protolytic elimination of HF from RuOF₄ + HCl to form RuOClF₃ in the gas phase; PBE0-D3(BJ)//ωB97X-D3(BJ) (remark: the same calculation in ωB97M-V missed its lab check on activation energies; part of the path wasn't followed, so the barrier may be higher); singlet TS enthalpy relative to isolated reactants (T = 298 K): 33.8 kJ mol⁻¹
gas-phase reaction Al(CH3CH(CH3)O)(CH3)2 + Si(CH3)(OSiH3)3 → Al(CH3)3 + Si(OSiH3)3(OCH(CH3)2), second reactant: a molecular model of a methyl; surface modeled: a low-k organosilicate; r2SCAN-D4//ωB97X-D3(BJ) (remark: not checked against measurements; another of the model's groups binds in the highest saddle, which may lie too low); singlet TS enthalpy relative to isolated reactants (T = 298 K): 44.7 kJ mol⁻¹
gas-phase reaction TaCl4(NiPr2) → TaCl4(NHiPr) + propene; PBE0-D3(BJ) (remark: not checked against measurements); one-step activation enthalpy at 298 K: 199.9 kJ mol⁻¹; Δ‡S (one step, 298 K, 1 bar): 19 J/(mol K)
gas-phase reaction HCHO → CO + H2; RPBE//PBE0-D3(BJ) (remark: the same calculation in ωB97M-V missed its lab check on main-group barriers); ΔH‡(298 K), single step: 307.4 kJ mol⁻¹
gas-phase reaction Mo(CO)5 + B(OH)(OSiH3)2 → MoH(OB(OSiH3)2)(CO)5, second reactant: a molecular model of boron's hydroxyl; surface modeled: silica; PW6B95-D3(BJ)//ωB97X-D3(BJ) (remark: not checked against measurements); singlet TS enthalpy relative to isolated reactants (T = 298 K): 86.8 kJ mol⁻¹
gas-phase reaction OsCp2 + HF → OsCpF + CpH; ωB97M(2)//PBE0-D3(BJ) (remark: not checked against measurements; the saddle lies below the separated products; the barrier from the reactants' complex may be much higher); apparent enthalpy barrier of the single step at 298 K, relative to infinitely separated reactants: 207.1 kJ mol⁻¹
gas-phase reaction MoH2Cp2 + cyclo[OSiH2OSiH2OSiH2] → MoH(OSiH2OSiH2OSiH3)Cp2, second reactant: a molecular model of a siloxane ring of three Si; surface modeled: silica; ωB97M-V//ωB97X-D3(BJ) (remark: not checked against measurements; part of the path wasn't followed, so the barrier may be higher); singlet TS enthalpy relative to isolated reactants (T = 298 K): 199.3 kJ mol⁻¹
the gas-phase reaction Nb(NEtMe)5 → NbH(NEtMe)4 + MeN=CHMe; ωB97M-V//PBE0-D3(BJ) (remark: not checked against measurements); one-step activation enthalpy at 298 K: 136.3 kJ mol⁻¹; Gibbs activation energy of the one-step reaction at 298 K and 1 bar: 138 kJ mol⁻¹; Gibbs activation energy of the one-step reaction at 500 K and 1 bar: 138 kJ mol⁻¹; Gibbs activation energy of the one-step reaction at 700 K and 1 bar: 138 kJ mol⁻¹